Calculations on Ba7Sr5Mo4N16 (P21) with DFT-r2SCAN yield an E_g (r2SCAN, no SOC) of 2.42 eV.

Calculations on CsKThBr6 (P-31c) with DFT-r2SCAN yield an E_g (r2SCAN, no SOC) of 4.55 eV.

Calculations on CsKYb2Bi2 (P4mm) with DFT-r2SCAN yield an E_g (r2SCAN, no SOC) of 0.12 eV.

Calculations on C8H20N2O4 (P-1) with DFT-r2SCAN yield an E_g (r2SCAN, no SOC) of 4.19 eV.

Calculations on zirconium tetrafluoride (P-1) with DFT-r2SCAN yield an E_g (r2SCAN, no SOC) of 6.20 eV.

With DFT-r2SCAN, we obtain for LaCuSnS3 (Cmcm) an E_g (r2SCAN, no SOC) of 1.47 eV.

Calculations on RbPaAs2 (R-3m) with DFT-r2SCAN yield an E_g (r2SCAN, no SOC) of 1.32 eV.

Calculations on AcH(CN2) (Cmcm) with DFT-r2SCAN yield an E_g (r2SCAN, no SOC) of 3.87 eV.

With DFT-r2SCAN, we obtain for CdGaON (Pca21) an E_g (r2SCAN, no SOC) of 0.87 eV.

With DFT-r2SCAN, we obtain for CsCdScF6 (Imma) an E_g (r2SCAN, no SOC) of 5.32 eV.

Calculations on K2Li4SbP (Pmm2) with DFT-r2SCAN yield an E_g (r2SCAN, no SOC) of 1.18 eV.

With DFT-r2SCAN, we obtain for ordered Sn0.5Ge0.5Se (Pmn21) an E_g (r2SCAN, no SOC) of 0.80 eV.